According to RS-DDH, BZO (C2221) (at the lattice parameters of BaTiO3) has a calculated band gap of 5.13 eV. In experiments on unstrained BaZrO3 (cubic perovskite, Pm-3m), the band gap is 5.3 eV.